1. SrMg₂Cd₂ [I4/mmm]: HISS density of states within about 0.2 eV of the Fermi level 0.510 states/eV per atom, elastic constant C11 25.20 GPa, elastic constant C12 39.82 GPa, elastic constant C13 29.50 GPa, elastic constant C33 54.72 GPa, elastic constant C44 23.75 GPa
2. HgI [P63mc], at 0.5 GPa: M06-SX (remark: doubtful) density of states within about 0.2 eV of the Fermi level 0.432 states/eV per atom, mean Fermi velocity 6.660 10⁵ m/s